Simulation summary

Within r2SCAN, SrNiCoSn2 in P4/nmm (+1% biaxial strain in the (001) plane) is found to have a strain component in the direction normal to (001) of -1.276 %. orthorhombic C3H5N3O8 in No. 36 (at 2 gigapascals) was studied in HSE06+D3(BJ), where its computed minimum direct band gap equals 5.580 eV. Within TPSS, rhombohedral Mg2Ir3Ga in No. 166 (remark: doubtful: it includes the strain energy of another functional's geometry) is found to have a ΔEf of -0.3 eV atom⁻¹. rhombohedral Ge3Si3N8 in No. 146 (+3% uniaxial deformation along [0001], cell otherwise fixed) was studied in G0W0+BSE, where its refractive index n at 589 nm with electron-hole interaction equals 2.205. wurtzite-stannite MgCu2SiS4 ((100) plane strained biaxially by -0.75%) was studied in HSE06, where its first-shell Mg bond distance (max.) equals 2.474 angstrom and its strain component in the direction normal to (100) equals 0.686 %. Within r2SCAN, KCaHf2O6 in Cmmm is found to have an atomic volume of 14 A^3/atom. cubic HfMnCoRh in No. 216 was studied in r2SCAN, where its bulk modulus K equals 172 GPa. cubic Cs3YF6 in No. 225 was studied in PBEsol, where its density equals 4.159 g/cm^3, its mean nearest-neighbor separation equals 2.488 angstrom, its a equals 9.867 angstrom and its average Y-site bond length (6 nearest neighbors) equals 2.156 angstrom. Within OFR2, tetragonal La5Ag4Al in No. 123 (remark: doubtful: it includes the strain energy of another functional's geometry) is found to have a ΔEf of -0.3 eV atom⁻¹. When unstrained Si (phase not stated) is measured, the electron mass is 0.19 m_e (lowest value of the anisotropic mass). monoclinic Si in No. 12 ((010) plane strained biaxially by +1.2%) was studied in WC (remark: doubtful: the k-points may have missed a band edge, or a crossing of bands), where its electron effective mass equals 0.30 m0. RuPtAgAl in F-43m was studied in WC (remark: doubtful: the smearing may have much effect on the result), where its magnetization M equals 0.0 Bohr magnetons per atom. Tl6WO12 in R-3 (+4.5% shear strain between [11-20] and [0001]) was studied in PET-OMat-S (machine-learned potential), where its E_strain equals 3.654 meV/atom and its τ equals 1.813 GPa. monoclinic SrCaNi4F12 in No. 12 ((001) plane strained biaxially by -1%) was studied in r2SCAN, where its magnetization M equals 0.4 Bohr magnetons per atom. Within r2SCAN, hexagonal CoCuAl6 in No. 187 is found to have a density of 4.103 g/cm^3, a mean nearest-neighbor separation of 2.434 angstrom, an a of 4.207 angstrom, a cell parameter along the c axis of 7.509 angstrom and an average Co-site bond length (11 nearest neighbors) of 2.595 angstrom. tetragonal Sr2CrTaO6 in No. 127 (magnetic moments reversed on every other (100) plane) was studied in PBEsol, where its atomic volume equals 12 A^3/atom. Within PBEsol, monoclinic RbLi3S2 in No. 12 is found to have an atomic volume of 20 A^3/atom.